Computed values

Calculations on an O atom (neighbours Ga at 1.83 Å (which has 4 O), Ga at 1.93 Å (5 O), Zn at 1.95 Å (4 O)) in InGaZnO₄ quenched into the amorphous state at 270 K ps⁻¹ (defect-free, quenched sample 4) with r²SCAN (remark: not checked against measurements; a learned potential made the glass) yield an initial-state O 1s binding-energy shift (relative to its element's mean in the defect-free film) of 0.22 eV.